Simulation summary

1. amorphous Ga-Zn oxide (Ga:Zn = 5:1), O atom (bonded to 2 Ga and 1 Zn at 1.81 to 1.94 Å) (the lower in coupling of 2 such), defect-free, quenched sample 5: HSE06 on r2SCAN geometries (remark: such values missed their lab check; a learned potential made the glass; the sign means little, as η is near 1) ¹⁷O C_Q 5.03 MHz